DFT results

At the r²SCAN-L level, V2Pt3S4Se6 (P3m1) shows a net magnetic moment μ of 0.16 Bohr magnetons per atom.
According to r2SCAN, the Mn-Au-Mg compound MnAu3Mg (P2_1/m) has a net magnetic moment μ of 0.86 Bohr magnetons per atom.
According to HSE06, Na3Ag3As2 (R-3m) (+3.6% uniaxial strain along [1-100]) has a volume of 24.1 Å^3/atom.
According to LDA, the titanium cobalt platinum silicide Ti3Co2PtSi3 (Cm) has a near-Fermi-level density of states (DOS, window half-width ≈ 0.2 eV) of 0.716 states/eV per atom.